Computed values

Within OFR2, V5Pt [C2/m] is found to have a density of states within about 0.2 eV of the Fermi level of 0.741 states/eV per atom.